[HSE06] Ca2SnO4 (Pbam), Mn substituting for Ca, 1 in 8: lattice constant a = 5.688 Å, lattice constant b = 9.736 Å, lattice constant c = 3.240 Å, mean distance from the doped site to its 7 nearest neighbours = 2.381 Å, change in volume per atom = -1.512 %
[sX-LDA] tin lead oxide Sn3PbO8 (Pm, #6): theoretical band gap = 1.6 eV
[LDA] V2SeS3H2 (Pm, #6) (remark: doubtful: it includes the strain energy of another functional's geometry): formation energy = -0.8 eV/atom
[optPBE-vdW] Ru-Co-Ni compound RuCoNi2 (R-3m, #166), (10-10) surface, film thickness 6.6 Å: work function = 4.9 eV
[PBEsol] titanium tantalum niobium carbide TiTaNb2C3 (R3m, #160), neutral titanium monovacancy (V_Ti), 28-atom cell, μi = μi(pure element): formation energy = 6.8 eV
[rVV10] Sc2O2ClBr (Pmm2, #25), 2D form, layer count 1: hole mass (harmonic mean over directions) = 1.124 m_e
[r²SCAN] Rb2TcF6 (P-3m1), neutral Rb vacancy, 27-atom cell, from the pure elements: formation energy = 3.9 eV
[r²SCAN] strontium tantalum titanium oxide Sr4TaTi3O12 (Im-3m, #229), neutral interstitial boron atom (B_i), calculated in a cell of 40 atoms: largest shift of a host atom = 0.394 Å
[PBEsol] scandium aluminum nitride Sc4AlN5 (I4/m, #87), neutral scandium monovacancy (V_Sc), calculated in a cell of 30 atoms (remark: doubtful): net spin moment of the cell = 1.016 μB
[r²SCAN] M-type GdTaO4 (C2/c), Re substituting for Ta, 1 in 4: net spin moment of the cell = 30 μB, largest spin moment on one atom = 6.945 μB
[HSE06] CaNbPd6 (P4/mmm), neutral Ca vacancy, 32-atom cell (remark: doubtful): density of states within about 0.4 eV of the Fermi level = 0.305 states/eV per atom
[PBEsol] tantalum molybdenum silicide Ta3MoSi2 (Fmm2, #42): density of states within about 0.4 eV of the Fermi level = 0.694 states/eV per atom